RPBE ΔSCF on r²SCAN+rVV10 geometries run on uncovered (0001) face of ruthenium, C atom (bonded to H, N and 2 C; C-N 1.44 Å, C-C 1.52 Å) of intact adsorbed SiH3(NiPr2), adsorbed at a surface density of 0.99 × 10¹⁴ per cm² (remark: its lab check passed, but had no case like this; at best metastable, as a reacted form is lower) finished: core-level C 1s binding energy (from the Fermi level, calibrated to one measured line) = 285.31 eV
PBE0-D3(BJ)//ωB97X-D3(BJ) run on gas-phase dissociative ionization e⁻ + GaMe2Cl → GaMeCl + CH3⁺ + 2 e⁻ (remark: not checked against measurements) finished: thermochemical threshold energy at 0 K = 13.09 eV
r²SCAN ΔSCF on r²SCAN+rVV10 geometries run on bare Cu(111), C atom (bonded to 3 H, and to 3 Cu of the surface) of intact adsorbed CH3, coverage 1.14 per nm² (remark: not checked against measurements) finished: core-level C 1s binding-energy shift (relative to C bonded to 4 H in gaseous CH4, after adding the adsorbate-free surface's work function) = -2.38 eV, initial-state part of the C 1s shift (relative to C bonded to 4 H in gaseous CH4, after adding the adsorbate-free surface's work function) = 1.75 eV, final-state (screening) part of the C 1s shift (relative to C bonded to 4 H in gaseous CH4, after adding the adsorbate-free surface's work function) = -4.13 eV
r²SCAN-D4/SMD//B3LYP-D4 with 12 explicit outer waters run on aqueous equilibrium [CdCl3(H2O)3]⁻ ⇌ [CdCl3(OH)(H2O)]²⁻ + H2O + H⁺ (remark: the same calculation in ωB97M-V/SMD missed its lab check; the method's mean absolute error on like measurements is 2.6 log units) finished: pKa at 25 °C = 8.8